r2SCAN predicts that a complex of a vacant O site and interstitial H in zinc oxide (M_tot = 1 μ_B at q = +2, M_tot = 0 μ_B at q = +1, metastable state at q = +1) (remark: one charge is never the lowest (negative U); the pair isn't bound at some charges; one charge would lose its carrier to a band; this method missed its lab check) has a transition level ε(2+/1+) measured from the VBM of -0.07 eV and a transition level ε(2+/1+) measured down from the CBM of 1.33 eV.
G₀W₀@r2SCAN + r2SCAN relaxation energies predicts that interstitial Mo in zinc-blende ZnSe (F-43m) (remark: a lower state may be missing; less sure for a partly filled d or f shell; the host's gap may be too narrow; not converged with the cell's size; not checked against measurements) has a transition level ε(1+/0) measured from the VBM of 2.32 eV.
r2SCAN+rVV10 + spin-orbit coupling predicts that substitutional Al on the Se site in freestanding 2H-WSe2 monolayer (remark: such values missed their lab check) has a transition level ε(1-/2-) measured from the VBM of 2.00 eV, a transition level ε(1-/2-) measured down from the CBM of -0.59 eV and an ε(-1/-2) − E_vac of -3.09 eV.
rev-vdW-DF2 gives Cr_Mo with adjacent adsorbed H in monolayer 2H-MoS2 without substrate (remark: such values missed their lab check) a transition level ε(1+/0) measured from the VBM of 0.56 eV, a donor ionization energy (1+/0) of 1.16 eV, an ε(+1/0) − E_vac of -5.60 eV, an acceptor ionization energy (0/1-) of 1.81 eV, a transition level ε(0/1-) measured down from the CBM of -0.08 eV and an ε(0/-1) − E_vac of -4.35 eV.